First-principles data

According to MS-PBEl, Nb₂CoSi₂ (space group Immm, No. 71) has a heat of formation of -0.7 eV/atom.

At the PET-MAD-S 1.6 (machine-learned potential) level, Ga₃Al₃P₂Sb₄ (space group P3m1, No. 156) shows a G_VRH of 31.69 GPa, a polycrystalline Young's modulus (Hill) of 79.94 GPa, a C11 of 97.70 GPa, a C12 of 35.96 GPa, a C13 of 27.38 GPa and a C33 of 127.2 GPa.

At the rMGGAC level, CsLiSO₄ (space group F-43m, No. 216) shows a m_e* of 0.65 m0.

At the r2SCAN meta-GGA level, BaGa₃Al (space group I4mm, No. 107) shows a density of states N(E) averaged over approximately E_F ± 0.2 eV of 0.279 states/eV per atom.

At the PET-OMat-S (machine-learned potential) level, Nb₅Co (space group P4/mmm, No. 123) shows an average volume per atom of 17 Å³/atom.

According to HSE06 hybrid DFT, In₃Al₃As₃N₂Sb (space group Cm, No. 8) (remark: doubtful: it includes the strain energy of another functional's geometry) has a ΔH_mix relative to In₃Al₃As₅Sb (Cm) and In₃Al₃N₅Sb (Cm) of 116.3 meV/atom.

According to HSE06+D3(BJ), ZnCuO₂ (space group P4/mmm, No. 123) has a density of states N(E) averaged over approximately E_F ± 0.4 eV of 0.283 states/eV per atom, an ω_max(Γ) of the simulation cell of 510.9 cm⁻¹ and a ΔH_mix relative to ZnO (Fm-3m) and CuO (Fm-3m) of -3.958 meV/atom.

At the DFT (PBEsol) level, Ag₃HF₂ (space group P-3m1, No. 164) shows a lowest optical phonon frequency at Γ (imaginary shown as negative) of 37.91 cm⁻¹.

According to r²SCAN+D3(BJ), Hf₂S₃Se (space group Pm, No. 6) ((100)-plane biaxial strain: -2.25%) has an average volume per atom of 22 Å³/atom.

According to DFT (PBEsol), La₃Bi₆Sb₂As (space group C2/m, No. 12) has a heat of formation of -0.6 eV/atom.

According to HSE06 hybrid DFT, BiGeSbSe₄ (space group R3m, No. 160) has a calculated minimum vertical band gap of 0.397 eV and a hole effective mass m_h* harmonically averaged over directions of 0.574 m0.

At the r²SCAN+SOC level, CrTiCN (space group R3m, No. 160) (pressurized to 7.5 GPa) shows a net magnetic moment μ of 0.6 Bohr magnetons per atom.